Calculated properties

r2SCAN run on Ba₄IrIn in C2/c finished: DOS at EF with SOC = 0.49 per eV per atom
r2SCAN+rVV10 run on AuSnTe in P2₁3 finished: ε2^inter(0.5 eV) = 69, ε2^inter(0.75 eV) = 61, ε2^inter(1 eV) = 22, ε2^inter(1.25 eV) = 21, ε2^inter(1.5 eV) = 27, ε2^inter(2 eV) = 28
r2SCAN run on LaYPd₆ in P4/mmm finished: n(Pd 4d) per atom summed over filled states = 9.3, palladium 4d band centre (filled states only, Fermi level at zero) = -2.63 eV
r2SCAN run on Mg₆In₅Sb in P2/m finished: dip position in the reflection spectrum = 660 nm, reflectance at the dip minimum = 74 %
r2SCAN run on Sc₄Ni₂InSi₄ in C2/m finished: n(In 5p) per atom summed over filled states = 2.4, indium 5p band centre (filled states only, Fermi level at zero) = -3.46 eV, n(Si 3p) per atom summed over filled states = 3.2, silicon 3p band centre (filled states only, Fermi level at zero) = -3.27 eV
r2SCAN run on Ta₂MnCo in Fm3̄m finished: intraband plasma frequency = 3.94 eV, Fermi velocity vF (rms) = 5.23 ×10⁵ m/s, ρ·λ = 17.7 ×10⁻¹⁶ Ω m², transport spin polarization Pt = -4 %
r2SCAN run on Sr3TaN3 in P63/m finished: mean Bader charge on strontium atoms = 1.43 e, mean Bader charge on tantalum atoms = 1.26 e, mean Bader charge on nitrogen atoms = -1.85 e
r2SCAN+rVV10 run on RbCuTeBr₆ in C2 finished: CBM effective mass = 3.90 m_e
r2SCAN run on Y3Au3Ga8 in C2/m finished: n(Y 4d) per atom summed over filled states = 2.1, yttrium 4d band centre (filled states only, Fermi level at zero) = -2.72 eV, n(Au 5d) per atom summed over filled states = 9.5, gold 5d band centre (filled states only, Fermi level at zero) = -5.49 eV, n(Ga 4s) per atom summed over filled states = 1.1, gallium 4s band centre (filled states only, Fermi level at zero) = -6.79 eV
HSE06 run on SrBr₂·H₂O in Pnma finished: calculated Eg = 5.52 eV
r2SCAN run on La₄RhSn₂ in P2₁/m finished: n(La 5d) per atom summed over filled states = 2.0, lanthanum 5d band centre (filled states only, Fermi level at zero) = -1.74 eV, n(La 4f) per atom summed over filled states = 0.2, lanthanum 4f band centre (filled states only, Fermi level at zero) = -1.60 eV, n(Rh 4d) per atom summed over filled states = 8.2, rhodium 4d band centre (filled states only, Fermi level at zero) = -2.91 eV
r2SCAN run on Bi3MgZn2O8 in P-1 finished: intraband plasma frequency = 1.32 eV, Fermi velocity vF (rms) = 2.19 ×10⁵ m/s, ρ·λ = 67.1 ×10⁻¹⁶ Ω m², minimum plasma frequency = 0.86 eV, ωp,max = 1.61 eV, ρλ product along the best axis = 45.3 ×10⁻¹⁶ Ω m²
r2SCAN run on Ti₄MnIr in P4/mmm finished: average QTAIM atomic volume of Ti = 12.2 Å^3, average QTAIM atomic volume of Mn = 18.2 Å^3, average QTAIM atomic volume of Ir = 22.8 Å^3
r2SCAN run on Zr₃Ni₂PtAl₃ in P6̄2m finished: ε1 at 633 nm = 1.2, optical dielectric constant (imaginary part, 633 nm) = 22
r2SCAN run on Pd₂Pt₈Sb in C2/m finished: volume-normalized absorption cross section of a small nanosphere in water (400–700 nm) = 14 μm²/μm³, volume-normalized absorption cross section of a small nanosphere in water (700–1350 nm) = 2.9 μm²/μm³
r2SCAN+rVV10 run on Ca₂PdCl₈ in C2/m finished: hull distance = 73 meV/atom, cohesive energy of the solid = 3.48 eV atom⁻¹, crystallographic density Dx = 2.74 g/cm3
r2SCAN run on V₃PtBe₈ in P3m1 finished: intraband plasma frequency = 1.51 eV, Fermi velocity vF (rms) = 1.55 ×10⁵ m/s, ρ·λ = 37.1 ×10⁻¹⁶ Ω m², minimum plasma frequency = 1.44 eV, ωp,max = 1.55 eV, ρλ product along the best axis = 36.9 ×10⁻¹⁶ Ω m²
r2SCAN+U run on LiCeI₃ in P2₁/m finished: site-projected magnetic moment of Ce = 1.45 μB
r2SCAN+rVV10 run on RbPuSiS₄ in P1̄ finished: hole mass 6° off the (010) normal = 14 m_e, hole eff. mass (6° from a) = 37 m_e
r2SCAN run on Mg2Pd3Au2 in C2/m finished: principal EFG component Vzz at the Mg site = 0.55 ×10²¹ V/m², EFG asymmetry parameter η at the Mg site = 0.33, Mg NQCC (absolute value) = 2.62 MHz, highest Mg NQR frequency = 0.772 MHz
r2SCAN run on HfFe₄Au in F4̄3m finished: principal EFG component Vzz at the Hf site = 0.00 ×10²¹ V/m², principal EFG component Vzz at the Fe site = -6.50 ×10²¹ V/m², EFG asymmetry parameter η at the Fe site = 0.00, principal EFG component Vzz at the Au site = 0.00 ×10²¹ V/m²
r2SCAN+rVV10 run on BaSrMnTe₃ in Cmcm finished: V/N = 35.6 Å³/atom
r2SCAN run on Rb2PaSi3O9 in P63/m finished: V/N = 16.1 Å³/atom
r2SCAN shifted to the HSE06 gap run on RbBiZnF₆ in P3̄1c finished: index of refraction at 589 nm for light polarized perpendicular to the c-axis = 1.55, index of refraction along c at a wavelength of 589 nm = 1.51